Calculated properties

| crystal | space group | system | theory | remark | net magnetization [Bohr magnetons per atom] |
|---|---|---|---|---|---|
| caesium hexafluoroosmate(V) | R-3m, rhombohedral | +1% strain applied along the [1-100] axis | r2SCAN meta-GGA | - | 0.38 |
| Fe5GaSn2 | P4/mmm | - | OFR2 | - | 1.29 |
| strontium calcium iron nitride (SrCaFeN2) | C2/m, monoclinic | uniaxial strain ∥ [100]: -2.25%, transverse dimensions constant | AK13 | - | 0.00 |
| Fe7Pb intermetallic | I4/mmm, tetragonal | - | r2SCAN meta-GGA | - | 2.33 |
| TaCo2 | Fd-3m | +0.75% biaxial strain in the (001) plane | r2SCAN meta-GGA | - | 1.05 |
| CaEuMg4Cu4 intermetallic | P-1, triclinic | - | HSE06 hybrid DFT | - | 0.72 |
| Ir3Fe3Cu2 | Cmmm | -3.6% biaxial strain in the (001) plane | OFR2 | - | 1.14 |
| Ta2Mo2S3Te5 | P3m1, trigonal | lattice parameters set to Mo2V2S3Te5 values | r2SCAN meta-GGA | - | 0.13 |
| In2CuTiS4 | Amm2 | on the lattice of In2CuMnS4 | DFT-LDA | - | 0.00 |
| copper trifluoride | C2/m, monoclinic | [010]–[001] shear strain: +1.5% | HSE06+D3(BJ) | - | 0.50 |
| FeCo4Ga5 intermetallic | P4/mmm, tetragonal | - | r2SCAN meta-GGA | doubtful | 0.23 |
| Cr2CoGe | F-43m | - | WC | doubtful | 0.26 |